Calculations on the dangling orbital on indium coordinated by two As and one O in the vicinity of the interface that Al2O3 forms with the In-terminated (001) surface of InAs (0.5 Å into the InAs from interface 2, the lower cation-terminated (001) face of InAs against Al2O3, Fermi level at the VBM of InAs, against H2 molecules) with hybrid DFT (HSE06) (remark: one site in one model; not checked against measurements) yield a defect formation energy from the H-passivated site, charge state 0 of 0.19 eV.

Calculations on the aqueous cleavage of the Sn-O bond of Sn(CH3)(OH)2-OSn(OH)2CH3 (a cluster model of a tin-oxo resist) by water (hydrolytic cleavage in neat water with 3 additional explicit waters) with LC-ωPBE-D3(BJ)/SMD//B3LYP-D4 (remark: this method missed its lab check; the change with temperature is unreliable; the metal has fewer neighbors than in many solids, so may react far more easily than its film; the metal may hold too few waters; ωB97M-V's barriers on metals are below measured ones; forms with a further bridge, which can be much lower, were left out) yield a log10 of the pseudo-first-order Eyring rate constant per bond in s⁻¹ at 80 °C in pure water of 9.7 and a log10 of the pseudo-first-order Eyring rate constant per bond in s⁻¹ at 160 °C in pure water of 8.9.

With r2SCAN+rVV10//rev-vdW-DF2, we obtain for atomic O adsorbed on Al/Ir-terminated IrAl(110) precovered with 11.7 Al per nm² (1.02 nm² cell) (remark: the same calculation in rev-vdW-DF2 missed its lab check on clean surfaces) a formation energy relative to H2O(g) and H2(g) of -2.08 eV and an E_ads − E_ads(clean surface), positive if weaker of -1.72 eV.

Calculations on Hf in place of one Sc atom in the top plane of the Sc-terminated ScSi(010) surface (axes c < a < b) with rev-vdW-DF2 (remark: this method missed its lab check on pure metals; run without spin, though it may be magnetic) yield an E_sub (Hf replacing Sc, solid Hf and Sc as references) of 0.89 eV.

Calculations on the etch step (*O)3Si(OH) + H2O(g) + H2O(g) → (*O)2Si(OH)2 + *OH + H2O(g) (H2O breaking the Si-O back bond, with a second H2O as the proton's relay) on a-SiO2 (1.4 free OH nm⁻²) (Si site with initial Si-O bond lengths of 1.62, 1.63, 1.65 and 1.66 Å, cleavage of the 1.66 Å bond, 1.45 nm² surface cell) with transition-state theory on HSE06-D3(BJ)//r2SCAN+rVV10 with a ωB97M-V cluster correction (remark: r2SCAN+rVV10 missed its lab check on barriers; one patch of a glass that a learned potential made; one site of one small amorphous model; the barrier may be largely the molecule's release from another site; the surface is metastable, as it has a lower form) yield a log10(k/s⁻¹) for barrier crossing from the adsorbed state at 25 °C of 4.1, a log10(k/s⁻¹) for barrier crossing from the adsorbed state at 250 °C of 7.4 and a log10(k/s⁻¹) for barrier crossing from the adsorbed state at 600 °C of 9.2.

Calculations on the 13 O atoms (those within 4 Å of the defect) at an O vacancy holding one H (charge -1; as H on metal; the missing O was bonded to 1 In, 1 Ga and 1 Zn; nearest metals Ga at 1.8 Å, Zn at 2.5 Å, In at 2.6 Å, Zn at 3.0 Å and In at 3.5 Å) in a-In–Ga–Zn–O with cation ratio In:Ga:Zn = 4:2:3 with DFT (r2SCAN) (remark: not checked against measurements; a learned potential made the glass; it may ionize in a larger cell; metals trap two of the electrons, and in HSE06 such forms are almost never as stable as charge +1; without the cell's charged background, about 0.2 eV higher per unit of positive charge) yield an average initial-state O 1s core-level binding energy shift relative to the same atoms in the defect-free structure of 0.07 eV.

With RPBE//r2SCAN+rVV10, we obtain for the reaction (O)2Al(OiPr)* + H2O → (O)2Al(OH)* + iPrOH (co-reactant's ligand exchange; following O-H* + AlMe2(OiPr) → O-AlMe(OiPr)* + CH4 and then O-H* + O-AlMe(OiPr)* → (O)2Al(OiPr)* + CH4; the grafted Al is bonded to two O and one OH of the surface) on hydroxylated α-Al2O3(0001), with 15.3 bridging OH per nm² (1.37 nm² cell) (remark: r2SCAN+rVV10 missed its lab check on barriers) an activation energy from the adsorbed state of 0.82 eV, an apparent barrier referenced to separated reactants of 0.55 eV, an activation energy of the reverse reaction starting from the adsorbed products of 0.04 eV and an overall barrier height, largest energy difference between any state and a later, higher one, counting desorption of 0.82 eV.

Calculations on NiCp2 adsorbed on Si(111), with one H on each top Si atom (not dissociated, surface concentration 0.87E14 cm-2) with r2SCAN+rVV10 (remark: not checked against measurements) yield an adsorbate binding energy Eb (more negative = stronger binding) of -0.36 eV.

Calculations on an interstitial C atom (C_i) in NiSi (space group Pnma, no. 62) (most favorable position, C surrounded by 3 Si and 3 Ni atoms, supplied by CH4 decomposition with H2 evolution) with DFT (r2SCAN) (remark: not checked against measurements) yield a solution energy E_sol excluding zero-point energy of 4.48 eV and a ZPE-corrected solution energy of 3.94 eV.

Calculations on O3 adsorbed on bare TiC(100) (coverage 0.82 per nm², intact) with rev-vdW-DF2 (remark: the same calculation in r2SCAN+rVV10 missed its lab check; at best metastable, as a reacted form is lower in r2SCAN+rVV10) yield an adsorbate binding energy Eb (more negative = stronger binding) of -2.22 eV.

Calculations on an O atom (bonded to 1 In and 2 Zn at 1.91 to 2.11 Å) in amorphous In-Zn-O with In:Zn = 1:1 (sample 5, generated by quenching, no defect introduced) with LAK on r2SCAN geometries (remark: such values missed their lab check; a learned potential made the glass) yield an electric quadrupole coupling constant C_Q of the O-17 nucleus of 3.96 MHz.

With PBEsol on r2SCAN geometries, we obtain for interstitially incorporated Hf in amorphous Cu50Ta50 (geometry-optimized from the largest cavities, site average) (remark: not checked against measurements; a learned potential made the glass) a solution energy relative to bulk Hf of 0.33 eV.

Calculations on the removal of one surface atom as SrBr2(g) on initially bare tetragonal SrTiO3(001), SrO-ended, after adsorbing 9.9 HBr per nm² (1.21 nm² cell) with r2SCAN+rVV10 (remark: not checked against measurements; a lower structure may exist; a rebuilt layer, which a real surface needn't reach; an upper bound) yield a lowest-energy removal cost among the sites examined, any ligands taken off the surface of 3.29 eV.

With dielectric-dependent r2SCAN hybrid on r2SCAN geometries, we obtain for In_Cd at the Cd core of the 30° Shockley partial dislocation in CdTe (space group F-43m, no. 216) (Burgers vector 1/6⟨112⟩, line along ⟨110⟩, glide plane (111), core structure: glide set, unreconstructed, one defect per 18.5 Å of line) (remark: the same calculation in r2SCAN missed its lab check in Si; only the best place tried, as it's hardly bound or is repelled; includes the potential of a charged line, which depends on the cell) a defect–dislocation interaction energy at defect charge q = +1, with attraction counted as positive of -0.18 eV.

With binary-encounter-Bethe (BEB) theory on G0W0 levels//ωB97X-D3(BJ), we obtain for gaseous SiHMe(OEt) (name: ethoxohydrido(methyl)silicon) (remark: not checked against measurements) a total electron impact ionisation cross-section at 8 eV of 0.0266 Å², a total electron impact ionisation cross-section at 10 eV of 0.323 Å², a total electron impact ionisation cross-section at 12 eV of 0.714 Å², a total electron impact ionisation cross-section at 15 eV of 2.06 Å², a total electron impact ionisation cross-section at 20 eV of 5.34 Å² and a total electron impact ionisation cross-section at 30 eV of 10.1 Å².

Calculations on a Zn atom (bonded to 4 O at 1.87 to 2.11 Å) in a-In–Ga–Zn–O with cation ratio In:Ga:Zn = 1:4:1 (sample 5, generated by quenching, no defect introduced) with LAK on r2SCAN geometries (remark: such values missed their lab check; a learned potential made the glass) yield a ⁶⁷Zn NMR quadrupolar coupling parameter C_Q of -31.6 MHz.

Calculations on a bilayer of PtSSe (S-Pt-Se from the bottom) on PtS2 in AbC BcA stacking (sites lettered from the bottom, anions in capitals, strained to a common lattice) with DFT-LDA (remark: not checked against measurements) yield an interlayer sliding energy measured from the AbC AbC registry of 127.26 meV per unit cell, a vertical separation between the closest atomic planes of neighboring layers of 2.875 angstrom, a potential step (top vacuum minus bottom vacuum) of 662.6 mV, an interlayer shear mode of rigid layers of 12.3 cm⁻¹ and a rigid-layer breathing mode frequency of 31.0 cm⁻¹.

With rev-vdW-DF2, we obtain for the band of the O-H stretch of hydrogen-bonded OH bonded to two Hf (one mode per cell) at the reacting site before the step O-H* + GaEt3 → O-GaEt2* + C2H6 on hydroxylated monoclinic HfO2(-111) slab carrying 2.3 bridging and 2.3 terminal OH groups per square nanometer (lateral cell size 1.3 nm²) (remark: not checked against measurements) an infrared intensity per cell for polarization perpendicular to the surface of 38 km/mol.

Calculations on an isolated 1.86 nm thick (110) slab of RuSi (space group Pm-3m, no. 221) (at 300 K, for charge transport in the [001] direction in a slab of 9 atomic planes) with RPBE on rescaled r2SCAN geometries (remark: not checked against measurements) yield a ballistic-limit G/W (chemical potential shift Δμ = -0.2 eV) of 16.1 G₀/nm, a ballistic-limit G/W (chemical potential shift Δμ = -0.1 eV) of 16.5 G₀/nm, a ballistic-limit G/W (chemical potential shift Δμ = +0.1 eV) of 15.2 G₀/nm and a ballistic-limit G/W (chemical potential shift Δμ = +0.2 eV) of 13.4 G₀/nm.

Calculations on the reaction H2S(g) → S(surface) + H2(g) on W(110) surface carrying 1.2 adsorbed sulfur atoms per nm², with no termination before adsorption (lateral cell area of 0.85 nm²) with RPBE//r2SCAN+rVV10 (remark: r2SCAN+rVV10 missed its lab check) yield a mean energy of reaction for building up this coverage from zero of -2.58 eV.

Calculations on Cr-doped Ir Σ5 (310)[001] symmetric tilt grain boundary (fcc) (substituted for the most compressed Ir atom, one solute atom per 0.94 nm² of grain boundary) with DFT (r2SCAN) (remark: this method missed its lab check) yield a solute segregation energy, referenced to a substitutional site in bulk Ir (negative values favour segregation) of -0.10 eV.

With r2SCAN with semicore states, we obtain for an O atom (bonded to 1 In, 2 Ga and 1 Zn at 1.84 to 2.19 Å) in a-In–Ga–Zn–O with cation ratio In:Ga:Zn = 1:3:6 (sample 6, generated by quenching, no defect introduced) (remark: such values missed their lab check; a learned potential made the glass) an electric quadrupole coupling constant C_Q of the O-17 nucleus of 2.78 MHz.

Calculations on P21/c Hf0.25Zr0.75O2 with 6.25% of the cations replaced by Ga, charge-balanced by O vacancies at 1.56% site concentration (cell and ions relaxed to zero stress, single Zr23Hf7Ga2O63 SQS cell) with r2SCAN+rVV10 (remark: not checked against measurements) yield a BH of 178 GPa and a G_VRH of 86 GPa.

Calculations on ruthenium cluster (n = 2) on a bare GaN(10-10) substrate (most stable structure located, not reacted with the substrate) with HSE06+D3(BJ)//r2SCAN+rVV10 (remark: the same calculation in r2SCAN+rVV10 missed its lab check; the intact adatom is only metastable) yield an energy per atom to break the cluster up completely into isolated adatoms on the surface of 0.91 eV and an energy required to detach a single atom from the cluster onto the bare surface as an isolated adatom of 1.81 eV.

With HSE06 on r2SCAN geometries, we obtain for an In atom (bonded to 4 O and 1 H; to 5 O without the defect; 1.86 Å from the defect) at an O vacancy holding two H (charge 0; as two H on metals; the missing O was bonded to 2 In and 1 Zn; nearest metals Zn at 1.8 Å, In at 1.9 Å, In at 2.4 Å, In at 3.1 Å and Zn at 3.6 Å) in amorphous In-Zn oxide (In:Zn = 1:2) (remark: such values missed their lab check, which had only other elements; a learned potential made the glass) a QCC C_Q for In-115 of -100 MHz.

Calculations on the reaction Ti(N(CH3)2)3(Cp)* → Ti(CH3NCH2)(N(CH3)2)2(Cp)* + H* on Si-terminated C54-TiSi2(111) precovered with 13.2 H per nm² (simulation cell of 1.82 nm² in the surface plane) with harmonic transition-state theory on r2SCAN+rVV10//rev-vdW-DF2 (remark: the same calculation in rev-vdW-DF2 missed its lab check on clean surfaces' barriers; the layer has a lower arrangement that the search missed; the surface itself rearranges; counts from the reactant's rearranged layer; the top may be too high, as its layer is in a higher form than the reactant's; the search may have missed a lower arrangement of the layer; may include a further rebuilding of the surface; no saddle, and the path may rise further; may be too fast, as any rise to the separated fragments isn't counted) yield a base-10 logarithm of the reaction probability per incident gas molecule at 300 °C, if not blocked by the layer of -9.8.

With LAK on r2SCAN geometries, we obtain for a Ga atom (bonded to 4 O; 2.82 Å from the defect) at interstitial H (charge -1; as a hydroxyl; nearest metals In at 2.5 Å, In at 2.6 Å, In at 2.7 Å, Ga at 2.8 Å and Ga at 3.1 Å) in amorphous In-Ga-O with In:Ga = 2:1 (remark: such values missed their lab check; a learned potential made the glass; metals trap two of the electrons, and in HSE06 such forms are almost never as stable as charge +1; includes a lasting rearrangement of the glass; the sign means little, as η is near 1) a C_Q(⁷¹Ga) of 17.9 MHz.

Calculations on O diffusion along the coincidence interface of Mo(110) with two sheets of graphene (cell matching 16:22, misorientation 6.2°, strain on graphene -0.1%/-2.6%) with r2SCAN+rVV10 (remark: the same calculation in r2SCAN missed its lab check; an idealized interface; the path in the bulk is nearly flat, and its top is unsure) yield a change in diffusion activation energy from bulk to boundary (direction of lowest activation energy) of 1.78 eV and a minimum Qgb plus segregation energy, relative to lattice diffusion of -1.35 eV.

With HSE06 ΔSCF, we obtain for an N atom (bonded to 3 Si at 1.74 to 1.82 Å; 3.5 Å from the defect's centre; 1.9 Å into the amorphous Si4O5N2 from the interface) at a Si dangling bond (backed by three Si, a centre of the Pb family) with P in place of the Si (charge 0; 0.9 Å into the Si from the interface) in a stack of Si(001)–Si4O5N2 interface (remark: atoms' shifts narrowly missed their lab check; one small model of the interface) a N 1s XPS peak shift toward higher binding energy from the average position inside the amorphous Si4O5N2 before the defect is introduced of 0.09 eV.

Calculations on the step cyclo[CH(SiH)CHCHCHCH]* → (C5H5)* + SiH* on Mo/Si-terminated tetragonal MoSi2(110) with rev-vdW-DF2 (remark: this method missed its lab check) yield an ETS − EIS, with the adsorbed reactant as initial state of 0.73 eV.

With r2SCAN+rVV10, we obtain for a Sn atom occupying a S lattice site (Sn_S) in ordered GeSe0.25S0.75 (space group P-1, no. 2) (chemically ordered alloy, 2i site, 3 Ge neighbors, mean bond length 2.43 Å) an unpaired electron number in the q = +3 state of 1, an unpaired electron number in the q = +2 state of 0.0, an unpaired electron number in the q = +1 state of 1, an unpaired electron number in the q = 0 state of 0.0, an unpaired electron number in the q = -1 state of 1 and an unpaired electron number in the q = -2 state of 0.0.

With rev-vdW-DF2, we obtain for the elementary step H2O* → OH* + H* on Cl-covered Mo(110) with 5.3 preadsorbed Cl atoms per nm² (simulation cell of 1.12 nm² in the surface plane) (remark: this method missed its lab check on clean surfaces' barriers) an ETS − EIS, with the adsorbed reactant as initial state of 0.75 eV, a reverse activation barrier from the separately adsorbed products of 1.81 eV and a ΔETS relative to the clean surface (gas-phase reference for both) of 0.46 eV.